HSE03 gives GeO6PbTiZr in Pmm2 (with the lattice vectors of SnPbZrTiO6) (remark: doubtful: the step to a band edge, which was taken from another method's bands, may not hold here) a computed band gap of 2.7 eV.